[hybrid DFT (HSE06)] MgCd5Se6 (space group R3): theoretical lowest direct bandgap = 1.876 eV
[hybrid DFT (HSE06)] Be4OsGe (space group F-43m): theoretical band gap = 0.00 eV
[DFT-PBEsol] CuPtNi2Al2 (space group Amm2): electronic density of states near the Fermi level (within about 0.2 eV) = 0.434 states/eV per atom, GH = 75.43 GPa, VRH Young's modulus = 199.1 GPa, Voigt-Reuss-Hill Poisson ratio ν_VRH = 0.320, polycrystalline longitudinal elastic wave velocity vl = 5.442 km/s, polycrystalline transverse sound velocity = 2.802 km/s
[DFT (r2SCAN)] HT-TiPtGe (space group Pnma), -0.75% biaxial strain in the (001) plane: d_max from Pt to its first coordination shell = 3.088 angstrom, strain along the (001) plane normal = 0.638 %